{"formula": "Ti4Ru3Al", "sg": "P4/mmm", "xc": "HISS", "calculated bandgap [eV]": 0.00}
{"formula": "tetragonal La6Zn4AlSi", "sg": "I4/mmm, #139", "xc": "rev-vdW-DF2", "DOS within ~0.4 eV of EF [states/eV per atom]": 0.882}
{"formula": "tetragonal MgCdZn2Se4", "sg": "I-42m, #121", "xc": "r2SCAN", "orientationally averaged effective hole mass (harmonic average) [m_0]": 0.351, "ω_max(Γ) of the simulation cell [1/cm]": 303.8}
{"formula": "monoclinic Pb4SiGe5", "sg": "Cm, #8", "xc": "r2SCAN", "average nearest-neighbor distance at the 4-coordinate Pb site [Å]": 2.811}